- YW2B6 in P6/mmm: MACE-MPA-0 (machine-learned potential) bulk modulus K 235 GPa
- ZnTlAlS$_4$ in I$\bar{4}$: PET-OMAD-S (machine-learned potential) bulk modulus K 39 GPa
- PbTe3 in P4/mmm: PBEsol bulk modulus K 50 GPa
- MoIn2SbO8 in Cmmm: PBEsol (remark: not the ground state) bulk modulus K 180 GPa
- Ti$_3$VAl$_2$C$_2$ in P3m1: PBEsol bulk modulus K 152 GPa
- BaSrCu$_4$ in Immm: PBEsol bulk modulus K 49 GPa
- AgCd$_2$InS$_4$ in I$\bar{4}$2m: LDA bulk modulus K 66 GPa
- Sc$_2$InY$_3$N$_6$ in P$\bar{3}$m1: PET-OMAD-S+D3(BJ) (machine-learned potential) bulk modulus K 184 GPa